Substitutional Zn on the In site (site 1 of 4) in AlIn₂As₃ (space group P1) (1 in 12) was studied in PET-OMAD-S (machine-learned potential), where its substitution energy equals 0.3 eV. Within DFT (PBEsol), substitutional P on the N site (next to 1 Ge and 2 Si) in GeSiN₂O (space group Pmm2) (1 in 16) (remark: doubtful: the cell isn't fully relaxed) is found to have a substitution energy of 2.5 eV. Substitutional Sn on the In site (site 3 of 5) in In₅P₂Sb₃ (space group Cm) (1 in 15) was studied in DFT (PBEsol) (remark: doubtful), where its substitution energy equals 0.7 eV. Substitutional Gd on the Sc site in NaCl-type ScS (1 in 16) was studied in r2SCAN meta-GGA (remark: doubtful: it includes the strain energy of another functional's geometry), where its substitution energy equals 0.0 eV. Within r2SCAN-L, substitutional B on the C site in Rh₆Mg₂C (space group Fm3̄m) (1 in 4) (remark: doubtful: it includes the strain energy of another functional's geometry) is found to have a substitution energy of -0.7 eV. Substitutional As on the Sn site (site 5 of 6) in Sn₃Ge₃Si (space group Cm) (1 in 18) was studied in HSE06 hybrid DFT, where its substitution energy equals 0.6 eV. Within PET-OMat-S (machine-learned potential), substitutional Re on the Mo site (site 6 of 7) in Mo₁₃Nb₃ (space group Amm2) (1 in 26) is found to have a substitution energy of -0.1 eV. Within optB88-vdW, substitutional Ni on the Cu site in AlCuPt₂ (space group P4/mmm) (1 in 8) (remark: doubtful: it includes the strain energy of another functional's geometry) is found to have a substitution energy of 0.1 eV.